Calculated properties

OH-terminated amorphous SiO2 (4.1 OH nm⁻²), full inhibitor layer of 1,2-ethanedithiol (bound by ethanedithiol → C2H5S2* + H*, opening a bond of the surface), 1.45 nm² cell, 3.4 molecules per nm² | HSE06-D3(BJ)//r2SCAN+rVV10 (remark: r2SCAN+rVV10 missed its lab check on layers' densities and losses; one patch of a glass that a learned potential made; sensitive to the site; the slab has a lower form; this layer may not form) | mean energy of reaction per molecule -0.56 eV | reaction energy for refilling the vacancy left by the most weakly bound molecule -0.49 eV
bare Ru(0001), full inhibitor layer of hexafluoroacetylacetone (enol) (bound by Hhfac → C5HO2F6* + ½ H2), 1.57 nm² cell, 2.5 molecules per nm² | rev-vdW-DF2//r2SCAN+rVV10 (remark: r2SCAN+rVV10 missed its lab check on layers' densities and losses) | mean energy of reaction per molecule -1.65 eV | reaction energy for refilling the vacancy left by the most weakly bound molecule -1.24 eV